DFT results

[vdW-DF3-opt1] CsTlZn2Sb2 in P-3m1, (11-20) surface, 11.3 Å film (remark: doubtful: it includes the strain energy of another functional's geometry): surface formation energy = 0.4 J/m^2